DFT results

| formula | symmetry | case | theory | grain-interior phonon thermal conductivity parallel to a at 100 nm grain size [W/m·K] | κL ∥ b (within one 100 nm grain) [W/m·K] | c-axis lattice thermal conductivity of a single 100 nm grain [W/m·K] |
|---|---|---|---|---|---|---|
| MgCrN2 | P6_3/mmc, No. 194 | 300 K | r2SCAN | 36 | 36 | 19 |
| Zn3Sn2O7 | Cmc2_1, No. 36 | 600 K | r2SCAN | 2.2 | 2.6 | 2.7 |
| BaCa4Cu2N4 | P4/ncc, No. 130 | 300 K | r2SCAN | 2.3 | 2.3 | 3.5 |
| SrCa4O5 | C2/m | at 600 K | r2SCAN | 2.9 | 3.7 | 2.6 |